DFT results

trigonal InGaAl4P6 (P3m1) was studied in B3PW91, where its computed widest DOS gap near the Fermi level EF equals 2.288 eV and its computed electronic gap between occupied and empty levels equals 2.288 eV. Li-site Al in tetragonal LiNi2P2 (I4/mmm) (1 in 5) was studied in PET-MAD-S 1.6 (machine-learned potential), where its substitutional energy equals 1.84 eV. Within DFT-PBEsol, orthorhombic La2RhSn4(110) surface (Amm2) (8.1 Å film) is found to have a surface energy σ of 1.05 J m-2. Within DFT-HSE06, tetragonal Li2ZnSiS4(100) surface (I-4) (8.3 Å film) is found to have a computed lowest direct bandgap of 4.268 eV. trigonal AsP (P3m1) was studied in r²SCAN+D3(BJ), where its cell length a equals 3.437 Å, its c equals 4.441 Å, its ρ_calc equals 3.870 g/cm^3, its nearest-neighbor distance averaged over all atoms equals 2.369 Å and its mean layer spacing equals 4.441 Å. Within DFT-PBEsol, Au-site Pd (next to 3 Au) in orthorhombic Ba2Au3Ge (Pmm2) (8.33% Pd) is found to have a near-Fermi-level density of states (DOS, window half-width ≈ 0.4 eV) of 0.521 states/eV per atom. A neutral Zn interstitial in Ti3Ir2Zn3 (P-62m) (24-atom cell, from the pure elements) was studied in r²SCAN+SOC (remark: doubtful: it includes the strain energy of another functional's geometry), where its formation energy equals -0.41 eV. Within DFT-r2SCAN, a neutral Au-on-Y antisite (next to 4 Al and 3 Au) in Y4Au3Al (Pmm2) (32-atom cell, from the pure elements) is found to have a formation energy of 0.67 eV. Within r²SCAN+D3(BJ)-ATM, orthorhombic GaAlNP(110) surface (Pmc2_1) (15.2 Å film) is found to have an E_vac − E_VBM of 5.36 eV. Within DFT-PBEsol, tetragonal Ca2Au2Zn(100) surface (P4/mbm) (7.3 Å film) (remark: doubtful) is found to have a near-Fermi-level density of states (DOS, window half-width ≈ 0.2 eV) of 0.645 states/eV per atom. Within GAM, neutral antisite Sn on the Ti sublattice (next to 4 S and 2 Se) in a sheet of TiSnS3Se (36-atom cell, from the pure elements) (remark: doubtful: it includes the strain energy of another functional's geometry) is found to have a formation energy of 2.06 eV. The (11-20) surface of Ni2AuSn4 (R-3m) (8.4 Å film) was studied in HSEsol, where its computed energy band gap equals 0.00 eV. rhombohedral Sc4In2Al2ON7 (R3m) (far pair) was studied in DFT-HSE06 (remark: doubtful: it includes the strain energy of another functional's geometry), where its pair interaction energy (negative = attractive) equals 0.524 eV. Within r²SCAN+D3(BJ), a neutral vacant S site (site 3 of 5) in trigonal HfTi4S10 (P-3m1) (45-atom cell) is found to have a computed electronic gap between occupied and empty levels of 0.000 eV. Within DFT (LDA), Se-site Cl (site 3 of 4) in monoclinic SiSe2 (P2_1/c) (1 in 32) (remark: doubtful) is found to have a computed widest DOS gap near the Fermi level EF of 0.960 eV. In experiments on undoped SiSe2 (phase not stated), the band gap is 2.4 eV. Within DFT-r2SCAN, triclinic SrCuO4(001) surface (P-1) (6.1 Å film) is found to have a nearest-neighbor distance averaged over all atoms of 1.726 Å, a slab thickness between the outermost nuclei of 4.763 Å and a minimum distance between any two atoms of 1.317 Å.